Calculated properties

Task: estimate the r²SCAN result for Zn2CuBaF8 (#2).
Answer: calculated band gap 1.41 eV

Q: What does r²SCAN give for Cs2BaTa2O7 (I4/mmm)?
A: The calculated band gap is 2.58 eV.

Q: What does HSE give for La2SiO4Te (#57)?
A: The calculated band gap is 3.12 eV.

Task: estimate the HSE result for ScLaTe3 (#62).
Answer: calculated band gap 1.42 eV

Q: What does r²SCAN give for CuSbOS (#129)?
A: The calculated band gap is 0.48 eV.

Task: estimate the HSE result for Ca2MnB2O6 (#12).
Answer: calculated band gap 4.62 eV

Q: What does HSE give for C6H12PN3 (R3m)?
A: The calculated band gap is 5.09 eV.

Q: What does HSE give for PuCl4F (#87)?
A: The calculated band gap is 2.13 eV.

Task: estimate the HSE result for HgRb2Br (#63).
Answer: calculated band gap 0.00 eV

Q: What does HSE give for InRh3C (#221)?
A: The calculated band gap is 0.00 eV.

Task: estimate the r²SCAN result for AlRu3Ge2 (#123).
Answer: calculated band gap 0.00 eV

Q: What does HSE give for C7H14Cl2N6OS2 (P-1)?
A: The calculated band gap is 3.97 eV.

Q: What does HSE give for C30H22N2O2S4 (#2)?
A: The calculated band gap is 1.19 eV.

Q: What does r²SCAN give for Ga3Ni2Mg (#63)?
A: The calculated band gap is 0.00 eV.

Task: estimate the GW (G₀W₀@r2SCAN) result for AuF3 (P6122).
Answer: calculated band gap 4.57 eV

Task: estimate the HSE result for AlMoO4 (Cmmm).
Answer: calculated band gap 1.93 eV

Q: What does r²SCAN give for Al2Fe5V (#139)?
A: The calculated band gap is 0.00 eV.

Q: What does r²SCAN give for BiInAu5 (#123)?
A: The calculated band gap is 0.00 eV.

Q: What does HSE give for C7H7IO2 (#4)?
A: The calculated band gap is 3.38 eV.

Q: What does HSE give for BiMg2Rb2As (#99)?
A: The calculated band gap is 1.16 eV.

Q: What does HSE give for Rh5V4As5 (#82)?
A: The calculated band gap is 1.34 eV.

Task: estimate the r2SCAN+rVV10 result for C5H5N3OS (P21/c).
Answer: calculated band gap 3.28 eV

Q: What does HSE give for ordered Ba0.5Ca1.5Si5O3N6 (#1)?
A: The calculated band gap is 4.64 eV.

Q: What does GW (G₀W₀@r2SCAN) give for Bi3O4Cl (C2/c)?
A: The calculated band gap is 4.01 eV.
Measurements on it find a band gap of 2.79 eV (powder, indirect).

Q: What does HSE give for Eu4AsSe3 (#139)?
A: The calculated band gap is 0.00 eV.

Task: estimate the HSE result for SnCo4Se8 (#216).
Answer: calculated band gap 0.46 eV

Q: What does HSE give for MnLa3SrLiO8 (#38)?
A: The calculated band gap is 3.61 eV.

Task: estimate the r²SCAN result for Cu2SrGeSe4 (#40).
Answer: calculated band gap 0.92 eV

Q: What does HSE give for Tutton salt Tl2Co(SeO4)2·6H2O?
A: The calculated band gap is 4.73 eV.

Q: What does r²SCAN give for PtNi2Rb2S4 (#69)?
A: The calculated band gap is 1.21 eV.

Task: estimate the HSE result for Au2F5 (#15).
Answer: calculated band gap 0.79 eV

Q: What does HSE give for Nb2TiSe4S2 (#160)?
A: The calculated band gap is 0.00 eV.